DFT results

[DFT-r2SCAN] O-decorated (11-21)[1-100] symmetric tilt grain boundary in hcp Ru, interstitial solute, 4.77×10¹⁴ atoms/cm² (remark: the solute changed the boundary's structure): nearest-neighbour O–Ru spacing (minimum) = 1.98 Å, oxygen solute charge by Bader partitioning = -0.99 e, expansion normal to the boundary relative to the clean boundary = 0.38 Å